Computed values

the first transition state in the aqueous cleavage of the Zr-O bond of Zr(OH)2F-OZr(OH)3 (a cluster model of ZrO2) by HF, 3 further explicit waters, etchant at 1 mol/L, a path on which the metal first binds the new group; at this point: Zr-F forms by B3LYP-D4/C-PCM → distance between the central Zr and the leaving O 1.961 Å, imaginary frequency magnitude 85 cm-1, d(Zr–F) of the forming bond 3.096 Å, entering group–reaction centre–leaving group angle 81 degrees
first transition state of H₂O₂-mediated Zr-O bond cleavage in the ZrO₂ cluster model Zr(OH)₃-OZr(OH)₃ in water, keeping the O-O bond of H₂O₂ intact, 3 further explicit waters, etchant at 1 mol/L, a path on which the metal first binds the new group; at this point: Zr-O forms by B3LYP-D4/C-PCM → distance between the central Zr and the leaving O 2.189 Å, imaginary frequency magnitude 99 cm-1
second intermediate of Zr-O bond breaking in the aqueous etching of ZrO₂ by H₃PO₄ (modeled with the Zr(OH)₃-OZr(OH)₃ cluster), no further explicit waters, etchant at 1 mol/L, a path on which the metal first binds the new group; at this point: with the bond whole and a new group other than water on the metal by B3LYP-D4/C-PCM → distance between the central Zr and the leaving O 1.985 Å